Calculated properties

At the r2SCAN with HSE06 band edges level, F at the O position (F_O) in tetragonal BaMo₄O₈(PO₄)₂ (I4̄2m) (8i, frac. coords. 0.14 0.14 0.22, growth conditions minimizing the defect's E_form) (remark: further charges may be stable) shows a formation energy with the Fermi level at midgap of 0.97 eV.
At the r2SCAN+rVV10 with HSE06 band edges level, Ni at the Ge position (Ni_Ge) in alpha-germanium monotelluride shows a (−2/0) charge transition level above the VBM of 0.22 eV and a (−2/0) charge transition level below the CBM of 0.51 eV.
According to HSE06 hybrid DFT, an Y–vacancy defect pair (Y_Hf–V_O) in orthorhombic hafnia (HfO₂) (Pca2₁) has a metastable (−2/−1) charge transition level above the VBM of 5.57 eV, a metastable (−2/−1) charge transition level below the CBM of 0.52 eV, a metastable (−3/−2) charge transition level above the VBM of 5.38 eV and a metastable (−3/−2) charge transition level below the CBM of 0.70 eV.
At the r2SCAN+rVV10 level, a (112̄0) slab of hexagonal KZnAs (P6₃/mmc) (top layer half a plane of KZnAs, then KZnAs, from the bulk band edges) shows an electron affinity χ of 2.85 eV.
According to r2SCAN with HSE06 band edges, Mg at the Li position (Mg_Li) in trigonal Li₃SmSb₂ (P3̄m1) (defect at 2d (1/3, 2/3, 0.15), optimal synthesis conditions for its formation) has a formation energy with the Fermi level at midgap of 0.18 eV.
According to r2SCAN meta-GGA, the (111) surface of Ni2ZnGe (Fm-3m) (ending in half a plane of Zn over Ni) has a surface formation energy of 1.51 J m-2.
According to DD-RSH-CAM, a P monovacancy (V_P) in hexagonal lithium phosphide (P6₃/mmc) (remark: further charges may be stable) has a (+1/+2) charge transition level above the VBM of 0.59 eV, a (+1/+2) charge transition level below the CBM of 1.10 eV, a (0/+1) charge transition level above the VBM of 1.65 eV and a (0/+1) charge transition level below the CBM of 0.04 eV.
At the HSE06 hybrid DFT level, interstitial Ag (Agᵢ) in rhombohedral indium gallium zinc oxide (ZnInGaO₄) (R3m) shows a spectral width of the emission at T = 300 K (e⁻ capture, initial q = +2) of 0.63 eV.